At the r²SCAN+rVV10 level, CdBiO₂Br [P2₁/m, no. 11] shows an electron effective mass of 0.54 m₀.
According to r²SCAN, InOBr [Pmmn, no. 59] has an electron effective mass of 0.30 m₀.
According to r²SCAN+rVV10, LiGaO2 [Pna21] has an electron effective mass of 0.42 m₀.
According to r²SCAN+rVV10, Cd₂PbF₆ [P3̄1m, no. 162] has an electron effective mass of 0.69 m₀.
At the r²SCAN+rVV10 level, rosiaite (PbSb₂O₆) shows an electron effective mass of 0.44 m₀.
At the r²SCAN+rVV10 level, TiGeSi₂O₈ [P4̄m2, no. 115] shows an electron effective mass of 3.31 m₀.
According to r²SCAN+rVV10, CaAl2O(BO3)2 [R32] has an electron effective mass of 0.55 m₀.
According to r²SCAN+rVV10, PbHg(BO3)2 [R-3] has an electron effective mass of 0.38 m₀.
At the r²SCAN+rVV10 level, PbI₂O₆ [P3̄, no. 147] shows an electron effective mass of 1.06 m₀.
At the r²SCAN level, TlNaCs₂F₆ [Fm3̄m, no. 225] shows an electron effective mass of 0.85 m₀.
At the r²SCAN+D4 level, Bi₃YO₄Cl₄ [Pmm2, no. 25] shows an electron effective mass of 0.36 m₀.
At the r²SCAN level, IF₅ [I4mm, no. 107] shows an electron effective mass of 1.46 m₀.